With CCSD(T)//ωB97X-D3(BJ), we obtain for the gas-phase dissociative ionization e⁻ + Hdmap → CH3CH(CH2)OH + NMe2⁺ + 2 e⁻ (parent molecule: 1-dimethylamino-2-propanol) (remark: a ground state's spin is unsure; the ion is taken intact, though it has a lower isomer) a minimum energy thermochemically required for the reaction at 0 K of 12.43 eV.
Calculations on an In atom (bonded to 5 O; 2.77 Å from the defect) at interstitial H (charge -1; as a hydroxyl; nearest metals Zn at 2.3 Å, Ga at 2.4 Å, Ga at 2.4 Å, In at 2.8 Å and In at 3.2 Å) in amorphous phase of In-Ga-Zn-O with 1:3:2 cation stoichiometry with r²SCAN (remark: not checked against measurements; a learned potential made the glass; metals trap two of the electrons, and in HSE06 such forms are almost never as stable as charge +1; includes a lasting rearrangement of the glass; without the cell's charged background, about 0.2 eV higher per unit of positive charge; with the core hole its sign may differ) yield an initial-state In 1s core-level shift (CLS) from the mean In binding energy in the defect-free film of 0.25 eV and a ΔE_B(In 1s, initial state) with respect to the same site in the defect-free cell of 0.30 eV.
Calculations on off-center N on Si's site in NiSi2 in Fm-3m with LAK + defect scattering theory (remark: not checked against measurements; the real crystal may never be dilute in its defects; a host atom left its site as it relaxed) yield a residual resistivity increase per at.% of defects, dilute limit of 29.9 μΩ cm per at.%.
Calculations on SiHBr3 adsorbate on the silicon-terminated (112) face of tetragonal-phase WSi2 with rev-vdW-DF2 (remark: this method missed its lab check) yield a surface binding energy of the adsorbate, E_b (negative if bound) of -0.51 eV and a formation energy E_f with respect to gaseous HBr, SiH4 and H2 of -2.80 eV.
Calculations on polar Pca2₁ Hf0.5Zr0.5O2 containing Sc on 6.25% of cation sites together with compensating O-site vacancies on 1.56% of O sites ((001) film, in-plane biaxial strain +2%, a single quasi-random Hf15Zr15Sc2O63 configuration, best (lowest) unconstrained path found for reversing P in 32 f.u.) with r²SCAN+rVV10 yield a volume per cation site (TS) of 34.64 Å^3 and a calculated band-gap energy (at the transition state) of 4.0 eV.
With scalar-relativistic r²SCAN, we obtain for the Ir–Pb pair (neutral atoms, isolated) (lowest state found, φ defined by V(r) = (Z_1Z_2e²/4πε_0r)φ(r)) (remark: not checked against measurements) a screening function of the repulsive pair potential at 1 Å of 0.00412 and a screening function of the repulsive pair potential at 1.1 Å of 0.00290.
With GGA-PBEsol, we obtain for perovskite-phase SrTiO3 ((001) film clamped to the lattice of SrNbO3, space group Ima2, pseudocubic axes a ≤ b, single domain at 0 K and fixed strain) (remark: the same calculation in r2SCAN+rVV10 missed its lab check; the cell is polar, so this may be a frozen ferroelectric's response; omits the quantum motion that keeps real SrTiO3 non-polar) an avg. static dielectric constant κ of 54.4, a static dielectric constant ε_s normal to the film plane of 69.7, an a-axis static dielectric constant of 46.7, a static relative permittivity along the b axis of 46.7 and a static dielectric tensor component ε_cc of 69.7.
Calculations on Bi-doped Ge (Fd-3m, 3.4×10²⁰ cm⁻³, 0.781 at.% substitutional Bi) (periodic neutral impurities, r2SCAN lattice of the undoped host, spin-orbit coupling neglected, conduction band minimum taken at the L point) with TASK on r²SCAN geometries (remark: not checked against measurements) yield a valence-band shift ΔE_v relative to the undoped crystal, aligned at the host cores of -0.020 eV, a VBM spectral weight of 100 %, a Bi character of the VBM of 1.1 %, a shift of the conduction band minimum on doping, referenced to the host atomic cores of -0.055 eV, a spectral weight retained by the conduction band edge of 95 % and a Bi character of the CBM of 1.9 %.
Calculations on the W(CO)5···CH3OH precursor complex on the gas-phase oxidative-addition pathway to WH(CH3O)(CO)5 (singlet spin state) with PBE0-D3(BJ)//ωB97X-D3(BJ) (remark: not checked against measurements) yield a 298 K enthalpy referenced to the isolated reactants of -97.4 kJ/mol.
With PBEsol on HSE06 geometries, we obtain for W_i in GaN (charge +3, spin 1/2, about Cs symmetry, nucleus: Ga with 4 N at 1.91 to 2.02 Å, 2.91 Å from the atom with the most spin) (remark: the isotropic part lacks core polarization) a ⁶⁹Ga isotropic hyperfine coupling of 12.7 MHz and a dipolar hyperfine coupling T(⁶⁹Ga) (A∥ = A_iso + 2T) of 0.65 MHz.
With r²SCAN+rVV10//rev-vdW-DF2, we obtain for dissociation of adsorbed HCHO into adsorbed CH2 and an adsorbed O atom on Si-terminated MnP-type RhSi(011) (axes b < a < c) (remark: the same calculation in rev-vdW-DF2 missed its lab check) a forward activation barrier from the adsorbed reactant of 1.35 eV and an E_TS − E(gas-phase reactant) of -0.51 eV.
Calculations on a hydroxyl's O at interstitial H (charge +1) in a-InGaZnO4 cooled at a rate of 270 × 10¹² K/s with r²SCAN (remark: such values missed their lab check; a learned potential made the glass; some sites include a lasting rearrangement of the glass) yield a size of the quadrupole coupling C_Q of ¹⁷O (mean over the 6 sites where it's bonded to 1 In, 1 Ga and 1 Zn) of 5.12 MHz and a mean abs(C_Q) of ¹⁷O bonded to 1 In and 2 Zn (5 sites) of 5.34 MHz.
Calculations on the ligand transfer F* + AlCl(CH3)2 → Cl* + AlF(CH3)2, which hands Cl to a top Al atom (originally bonded to 3 O and 3 F; already with 1 Cl in place of as many F) on fluorinated α-Al2O3(0001), θ(F) = 15.3 nm⁻² (simulation cell with a 1.37 nm² cross-section parallel to the surface) with ωB97M-V//r²SCAN+rVV10 (remark: not checked against measurements) yield an adsorption energy of the reactant in the initial state, negative when bound of -0.44 eV and an energy of reaction from isolated reactants to desorbed products, with the surface in its most stable structure found of 1.03 eV.
Calculations on Cl solute at the Σ3 (112)[1-10] STGB in fcc Cu (1 solute atom per 0.63 nm²) with RPBE (remark: only its sign in r2SCAN was checked against measurements) yield a Rice-Wang change in work of separation per solute atom, solute left in its as-cleaved position (negative if embrittling) of -2.64 eV.
Calculations on the reaction [C2H3O2]* + Hf(NMe2)4 → NMe2* + [C2H3O2]Hf(NMe2)3* (Hf(NMe2)4 = tetrakis(dimethylamido)hafnium) at a full inhibitor layer of acetic acid (bound by AcOH + OH* → C2H3O2* + H2O; 5.6 per nm²) on Cu2O(100) with a bridging OH density of 5.6 nm⁻², as a model of the native oxide on Cu (1.43 nm² surface unit cell, gas-phase pressure of 10 Pa) with transition-state theory on rev-vdW-DF2//r²SCAN+rVV10 (remark: not checked against measurements; an unconfirmed saddle; in the adsorbed product the ligand only bridges to the surface; with estimated vibrations) yield a common logarithm of the rate coefficient for the reverse process (per second) at 250 °C of 3.5.
With r²SCAN, we obtain for Al_Si in β-Si3N4 (charge -1, Cs symmetry, atom: the defect's Al, with 4 N as neighbours) an on-site IFC along the stiffest principal axis (rest of the lattice fixed) of 29.2 eV/Å², a self-force constant along the middle principal axis with the rest of the lattice frozen of 26.4 eV/Å² and an on-site force constant along the softest direction (all other atoms fixed) of 23.9 eV/Å².
With r²SCAN+rVV10, we obtain for the reaction Si-O + HF → Si-F + H-O of one molecule with one Si-O bond in FSG dielectric (SiOF) with [F] = 7 at.% (Si36F8O68) (TS, one representative site with initial d(Si–O) = 1.62 Å and ∠Si–O–Si = 142°, attacked Si neighbors 4 O, leaving O neighbors 2 Si) (remark: the glass is a bond-switching model) an attacked-Si Bader charge of 3.29 e, a net atomic charge of the leaving O from Bader analysis of -1.56 e, a net atomic charge of the molecule's F from Bader analysis of -0.80 e and a Bader charge on the transferred H atom of 0.69 e.
With LAK on r²SCAN geometries, we obtain for SiGe (F-43m) with N on 1.56% of the Si sites (3.7×10²⁰ cm⁻³) (ordered alloy, periodic array of neutral dopants, at the undoped r2SCAN lattice, no spin-orbit coupling) (remark: not checked against measurements) a relative conduction band velocity at E_F assuming one electron per dopant (doped over undoped, with the dopant-array band-folding correction) of 0.95, an unfolded conduction band (CB) weight at the Fermi level for an electron density equal to the dopant density of 90 %, a relative N weight in conduction-band states at the one-electron-per-dopant filling level of 1.7 % and a conduction-band character from the original atom on the dopant site before substitution, at the one-electron-per-dopant Fermi level of 0.7 %.
With GGA-PBEsol, we obtain for monoclinic P21/c ZrO2 with 6.25% cation-site Al doping and 1.56% of O sites vacant for charge compensation (epitaxially strained to the (111) plane of the polar phase at +3% biaxial strain, in its own lowest-energy orientation, single Zr30Al2O63 SQS) (remark: not checked against measurements) a shortest edge length of the pseudo-cubic unit cell of 4.983 Å, an intermediate pseudocubic lattice parameter of 5.142 Å and a longest pseudocubic lattice constant of 5.311 Å.
Calculations on a surface Zr atom (bonded to 6 O, and to N of the adsorbate; 1.5 Å below the adsorbate-free surface's top heavy atom; one of 2 alike) beside the adsorbed product of the step O-H* + ZrCp(NMe2)3 → O-Zr(C5H5)(NMe2)2* + HNMe2 on monoclinic ZrO2(-111) hydroxylated to 4.5 bridged OH groups/nm² (adsorbed at an areal density of 0.75/nm²) with HSE06 ΔSCF on r²SCAN+rVV10 geometries (remark: its lab check passed, but had no case like this; the product may have lower forms; less sure for a transition metal in a compound) yield a binding energy offset of the zirconium 3d5/2 photoemission peak from the substrate's own peak of -0.05 eV.
With r²SCAN+rVV10, we obtain for wurtzite Al0.67Sc0.33N doped with 8.33% La on the cation sites ((0001)-oriented film at -2% biaxial strain, single Al28Sc16La4N48 special quasirandom structure) a mean Z*_⊥(Al), perpendicular to c of 2.66 e, a mean Z*_∥(Al), parallel to c of 2.73 e, a mean Z*_⊥(Sc), perpendicular to c of 3.09 e, a mean Z*_∥(Sc), parallel to c of 3.28 e, a mean Z*_⊥(La), perpendicular to c of 3.86 e and a mean Z*_∥(La), parallel to c of 3.85 e.
With HSE, we obtain for B on Si's site next to interstitial C in diamond cubic Si in Fd-3m (charge 0, spin 1/2, about C2v symmetry, nucleus: Si with 4 Si at 2.34 to 2.36 Å, 3.37 Å from the atom with the most spin, mean of 4 alike) a Voronoi spin population of the atom of 0.026 electrons, a s contribution to the site's PAW-sphere spin magnetisation of 0.003 electrons, a l = 1 component of the spin population in the atom's PAW sphere of 0.008 electrons and a N_d↑ − N_d↓ in the atom's PAW sphere of 0.001 electrons.
Calculations on interstitial hydrogen in amorphous gallium zinc oxide (Ga:Zn = 2:1) (model 5 (168 atoms/cell), Fermi level at E_C, reservoir ½H2) with r²SCAN (remark: a learned potential made the glass; not checked against measurements) yield a lowest defect formation energy over all sites, charge state +1 of -0.37 eV and a minimum E_form over sites (q = -1, non-hydride structures omitted at q = -1) of -0.44 eV.
Calculations on a near-interfacial V_O center in the Al2O3 (amorphous)/β-Ga2O3(-201) stack (5.4 Å from interface 2 in a-Al2O3, coordinated by 3 Al) with HSE (remark: one site in one model) yield a total spin moment in charge state +2 of 0.00 Bohr magnetons and a shortest Al–Al internuclear distance across the vacancy with defect charge q = +2 of 3.30 Å.